DFT results

With r²SCAN, we obtain for YbCu<sub>2</sub>Ge<sub>2</sub> (space group I4/mmm) a Fermi-level DOS including spin-orbit effects of 0.87 per eV per atom.
Calculations on Pd5PtZn6 (space group Immm) with r²SCAN yield a Fermi-level DOS including spin-orbit effects of 0.31 per eV per atom.
With r²SCAN, we obtain for Cr<sub>4</sub>Rh<sub>5</sub>Ir<sub>4</sub> (space group I4/m) a Fermi-level DOS including spin-orbit effects of 0.85 per eV per atom and a binding energy per atom relative to free atoms (SOC included) of 5.22 eV atom⁻¹.
Calculations on Na<sub>2</sub>YOsO<sub>6</sub> (space group P2<sub>1</sub>/c) with r²SCAN yield a Fermi-level DOS including spin-orbit effects of 0.30 per eV per atom and a binding energy per atom relative to free atoms (SOC included) of 5.17 eV atom⁻¹.
Calculations on ScIr5Ga4 (space group P4/mmm) with r²SCAN yield a Fermi-level DOS including spin-orbit effects of 0.25 per eV per atom.
Calculations on Nb<sub>6</sub>W<sub>5</sub>Al (space group Immm) with r²SCAN yield a Fermi-level DOS including spin-orbit effects of 0.57 per eV per atom and a binding energy per atom relative to free atoms (SOC included) of 6.71 eV atom⁻¹.
Calculations on Fe<sub>5</sub>Rh<sub>2</sub>Pt<sub>5</sub> (space group C2/m) with r²SCAN yield a Fermi-level DOS including spin-orbit effects of 0.70 per eV per atom and a binding energy per atom relative to free atoms (SOC included) of 5.14 eV atom⁻¹.
Calculations on Ti<sub>3</sub>WCu<sub>2</sub> (space group P4/mmm) with r²SCAN yield a Fermi-level DOS including spin-orbit effects of 0.74 per eV per atom and a binding energy per atom relative to free atoms (SOC included) of 4.93 eV atom⁻¹.
Calculations on W<sub>4</sub>Pt<sub>5</sub>Cu (space group P4/mmm) with r²SCAN yield a Fermi-level DOS including spin-orbit effects of 0.57 per eV per atom and a binding energy per atom relative to free atoms (SOC included) of 6.19 eV atom⁻¹.
With r²SCAN+rVV10, we obtain for Tl<sub>2</sub>CuAuSe<sub>4</sub> (space group I-4) a Fermi-level DOS including spin-orbit effects of 0.05 per eV per atom.
Calculations on IrPt<sub>2</sub> (space group P-3m1) with r²SCAN yield a Fermi-level DOS including spin-orbit effects of 1.42 per eV per atom and a binding energy per atom relative to free atoms (SOC included) of 5.50 eV atom⁻¹.
With r²SCAN, we obtain for CaAu<sub>2</sub>Ga<sub>2</sub> (space group P4/nmm) a Fermi-level DOS including spin-orbit effects of 0.37 per eV per atom.
With r²SCAN, we obtain for La6RuRhPt2 (space group R3) a Fermi-level DOS including spin-orbit effects of 0.68 per eV per atom and a binding energy per atom relative to free atoms (SOC included) of 5.20 eV atom⁻¹.
With r²SCAN+U+rVV10, we obtain for Rb<sub>2</sub>NiI<sub>5</sub> (space group I4mm) a Fermi-level DOS including spin-orbit effects of 0.13 per eV per atom.
Calculations on TaFeGe (space group Pnma) with r²SCAN yield a Fermi-level DOS including spin-orbit effects of 0.44 per eV per atom.
With r²SCAN, we obtain for Ca<sub>3</sub>Au<sub>2</sub>Bi (space group P-3m1) a Fermi-level DOS including spin-orbit effects of 0.33 per eV per atom.
With r²SCAN, we obtain for Y<sub>2</sub>MgHfN (space group P4/mmm) a Fermi-level DOS including spin-orbit effects of 0.79 per eV per atom and a binding energy per atom relative to free atoms (SOC included) of 4.88 eV atom⁻¹.
With r²SCAN, we obtain for LaPt<sub>2</sub>Ga<sub>2</sub> (space group I4/mmm) a Fermi-level DOS including spin-orbit effects of 0.65 per eV per atom.
With r²SCAN+rVV10, we obtain for Y<sub>6</sub>BiAs<sub>2</sub>Se<sub>3</sub> (space group C2/m) a Fermi-level DOS including spin-orbit effects of 0.34 per eV per atom.
With r²SCAN, we obtain for Sr<sub>2</sub>MgIr<sub>2</sub> (space group C2/c) a Fermi-level DOS including spin-orbit effects of 0.58 per eV per atom.
Calculations on ordered Hf<sub>0.375</sub>Zr<sub>0.625</sub>N (space group R-3m) with r²SCAN yield a Fermi-level DOS including spin-orbit effects of 0.30 per eV per atom and a binding energy per atom relative to free atoms (SOC included) of 7.19 eV atom⁻¹.
Calculations on FePd<sub>4</sub>Pt<sub>4</sub> (space group I4/mmm) with r²SCAN yield a Fermi-level DOS including spin-orbit effects of 0.78 per eV per atom.
Calculations on Sr<sub>2</sub>LaPt (space group P4/nmm) with r²SCAN yield a Fermi-level DOS including spin-orbit effects of 0.71 per eV per atom.
With r²SCAN, we obtain for MoPdPt (space group Imm2) a Fermi-level DOS including spin-orbit effects of 0.65 per eV per atom.